According to r2SCAN, N at the coincidence interface of Mo(110) with β-Si3N4(0001) (most stable site, one solute atom per 1.05 nm², matched at 15:2 surface cells, rotated by 19.5°, Si3N4 strained by 3.6% and 1.5%) (remark: an idealized interface, with no sites tried inside the Si3N4) has a distance between the nitrogen solute and its closest molybdenum neighbor of 1.95 Å, a net Bader charge of the N solute of -1.46 e, an atomic magnetic moment of the N solute, Hirshfeld partitioning of 0.00 μ_B and a volume of the Voronoi polyhedron around the N solute of 10.6 Å^3.